DFT results

compound & space group & case & functional & remark & ΔE$_f$ [eV] \\
\hline
orthorhombic Mg$_2$YAg & Cmcm & neutral vacancy on the Mg sublattice, 32-atom cell, chemical potentials of the pure elements & HSE06 & doubtful: it includes the strain energy of another functional's geometry & 1.52 \\
tetragonal Cu$_3$Sn & I4/mmm & neutral vacancy on the Cu sublattice (site 1 of 2), Sn-rich case, periodic cell with 32 atoms & r2SCAN+D3(BJ)-ATM & doubtful & 0.22 \\
tetragonal Sr$_2$RhCoSi$_2$ & P-4m2 & neutral vacancy on the Sr sublattice, 24-atom cell, chemical potentials of the pure elements & LDA & doubtful: it includes the strain energy of another functional's geometry & 2.66 \\
WNi7 & P-6m2 & neutral Ni vacancy (site 3 of 3), 24-atom cell, W-rich & PET-OMAD-S (machine-learned potential) & - & 1.85 \\
monoclinic InGa$_5$P$_5$As & Cm & neutral vacancy on the P sublattice (site 1 of 5), 36-atom cell, chemical potentials of the pure elements & SevenNet-0 (machine-learned potential) & - & 0.89 \\
orthorhombic ordered CuGa$_{0.5}$Al$_{0.5}$O$_2$ & Pmma & neutral F interstitial, 32-atom cell, chemical potentials of the pure elements & SevenNet-l3i5 (machine-learned potential) & - & -1.52 \\
trigonal SnPt$_2$SSe$_5$ & P3m1 & neutral vacancy on the Se sublattice (site 2 of 5), 36-atom cell, chemical potentials of the pure elements & r2SCAN+rVV10 & - & 2.28 \\
Sc4S3 & Cmmm & neutral S vacancy (site 1 of 2), 28-atom cell, Sc-rich & r2SCAN+D3(BJ) & - & 0.80 \\
Hf4Nb2C3N3 & P2/m & neutral Hf vacancy (site 1 of 2), 24-atom cell, from the pure elements & LDA & doubtful: it includes the strain energy of another functional's geometry & 6.07 \\
trigonal Ca$_2$CdI$_6$ & P-31m & neutral vacancy on the Ca sublattice, 27-atom cell, chemical potentials of the pure elements & rVV10 & - & 6.34 \\
hexagonal Rh$_6$BSn$_4$ & P6$_3$/mmc & neutral vacancy on the Rh sublattice, 44-atom cell, chemical potentials of the pure elements & r2SCAN+SOC & doubtful: it includes the strain energy of another functional's geometry & 1.38 \\
cubic Mg$_6$CrS$_8$ & Fm-3m & neutral O interstitial, 30-atom cell, chemical potentials of the pure elements & GGA-PBEsol & - & -1.15 \\